r²SCAN+rVV10//rev-vdW-DF2 run on SiH2F2 adsorbed on Mo(111) (remark: the same calculation in rev-vdW-DF2 missed its lab check on binding energies; some starts fell apart, so it may be short-lived) finished: harmonic Gibbs free energy of adsorption at 10 Pa and 200 °C = -0.57 eV, harmonic Gibbs free energy of adsorption at 10 Pa and 300 °C = -0.32 eV, harmonic Gibbs free energy of adsorption at 10 Pa and 400 °C = -0.07 eV
r²SCAN+rVV10//rev-vdW-DF2 run on CHCOH adsorbed on the Ru (10-11) facet (remark: the same calculation in rev-vdW-DF2 missed its lab check on binding energies) finished: harmonic Gibbs free energy of adsorption at 10 Pa and 200 °C = -2.90 eV, harmonic Gibbs free energy of adsorption at 10 Pa and 300 °C = -2.63 eV, harmonic Gibbs free energy of adsorption at 10 Pa and 400 °C = -2.36 eV
optB88-vdW//rev-vdW-DF2 run on Zn(C2H5)Cl adsorbed on the Ir (111) facet (remark: the same calculation in rev-vdW-DF2 missed its lab check on binding energies; a bond is so stretched that an adsorbate may be little more than its pieces; some starts fell apart, so it may be short-lived) finished: harmonic Gibbs free energy of adsorption at 10 Pa and 200 °C = -0.46 eV, harmonic Gibbs free energy of adsorption at 10 Pa and 300 °C = -0.23 eV, harmonic Gibbs free energy of adsorption at 10 Pa and 400 °C = 0.00 eV
optB88-vdW//rev-vdW-DF2 run on Si-terminated C49-TiSi2(021) slab (cell edges a < c < b) with adsorbed Si2Cl6 (remark: the same calculation in rev-vdW-DF2 missed its lab check on binding energies) finished: harmonic Gibbs free energy of adsorption at 10 Pa and 200 °C = 0.68 eV, harmonic Gibbs free energy of adsorption at 10 Pa and 300 °C = 0.94 eV, harmonic Gibbs free energy of adsorption at 10 Pa and 400 °C = 1.19 eV
RPBE//rev-vdW-DF2 run on CH3NCH2 adsorbed on Si-terminated tetragonal MoSi2(112) (remark: the same calculation in rev-vdW-DF2 missed its lab check on binding energies) finished: harmonic Gibbs free energy of adsorption at 10 Pa and 200 °C = 0.53 eV, harmonic Gibbs free energy of adsorption at 10 Pa and 300 °C = 0.80 eV, harmonic Gibbs free energy of adsorption at 10 Pa and 400 °C = 1.07 eV